First-principles data

Crystal	Symmetry	System	Theory	Result
kotoite-type Mn3(BO3)2	-	-	r2SCAN+U	isochoric specific heat at 298 K 0.659 J/(g K)
Ba1 Fe2 O14 P4	P-1, no. 2	temp. 600 K	r2SCAN+U	lattice thermal conductivity 1.8 W/(m K); isotopically pure lattice thermal conductivity 1.8 W/(m K); lattice thermal conductivity in 100 nm grains 1.6 W/(m K); lattice thermal diffusivity 0.67 mm²/s; isochoric heat capacity 2.63 MJ/(m³ K); heat capacity weighted anharmonic linewidth percent of frequency 3.4